Simulation summary

| Crystal | Space group | System | Functional | E_vac − EF [eV] |
|---|---|---|---|---|
| NbTe3 | Cmcm | (010) surface | rev-vdW-DF2 | 5.1 |